Simulation summary

## amorphous Al2O3 with 7.2 OH/nm², reaction MoF6 → MoF5* + F* at a full inhibitor layer of butylphosphonic acid (bound by BuPO3H2 + OH* → PC4H10O3* + H2O; 5.4 per nm²), less one molecule per cell,, 1.11 nm² cell
optB88-vdW//r2SCAN+rVV10 results
remark: not checked against measurements; a higher saddle may lie on the way; an unconfirmed saddle; one patch of a glass that a learned potential made; the reference layer relaxed to a lower form; the slab has a lower form
ETS(inhibited) − ETS(uninhibited), each at its best site: 0.93 eV